Calculated properties

Within DD-PBE0 on HSE06 geometries, the F_O–Va_Ge complex in alpha-quartz germanium oxide in No. 152 (charge 0, spin 1/2, about C1 symmetry, nucleus: Ge with 4 O at 1.73 to 1.74 Å, 4.39 Å from the atom with the most spin) is found to have a CQ(⁷³Ge) of 7.59 MHz and a Voronoi spin population of the atom of 0.000 electrons.